DFT results

[r2SCAN] Ca2Si9B36C (Cm), temperature: 300 K (remark: metallic, and in good metals electrons carry most of the heat; the lattice part leaves out scattering by electrons, so may be too high): κ_L = 32 W m⁻¹ K⁻¹, lattice thermal conductivity κ_pure of isotopically pure material = 33 W m⁻¹ K⁻¹, phonon thermal conductivity for a grain size of 100 nm = 9.2 W m⁻¹ K⁻¹, lattice heat diffusivity = 15 mm²/s, constant-volume heat capacity = 2.18 MJ/(m³ K), heat-capacity-weighted anharmonic linewidth-to-frequency ratio in percent = 0.34
[r²SCAN + SOC] Hg3O2Cl2 (P21/c) (remark: The undoped crystal's own electrons and holes change the coefficient by 10 μV/K or more up to 10¹⁹ per cm³ at 600 K and up to 10²⁰ at 900 K, and the second set's often at heavier doping and lower temperature too. Those values, of which some even have their sign reversed, hang on the gap, and on giving electrons and holes the same relaxation time. r2SCAN usually makes a gap too narrow. HSE06 gives these bands a gap of 1.29 eV): intrinsic electrical conductivity in the most conductive direction divided by the relaxation time at 300 K = 0.00015 ×10¹⁸ per Ω m s, intrinsic electrical conductivity in the most conductive direction divided by the relaxation time at 600 K = 0.070 ×10¹⁸ per Ω m s, intrinsic electrical conductivity in the most conductive direction divided by the relaxation time at 900 K = 0.67 ×10¹⁸ per Ω m s, relaxation-time-normalized conductivity at 300 K (undoped, second-highest principal value) = 0.00012 ×10¹⁸ per Ω m s, relaxation-time-normalized conductivity at 600 K (undoped, second-highest principal value) = 0.056 ×10¹⁸ per Ω m s, relaxation-time-normalized conductivity at 900 K (undoped, second-highest principal value) = 0.55 ×10¹⁸ per Ω m s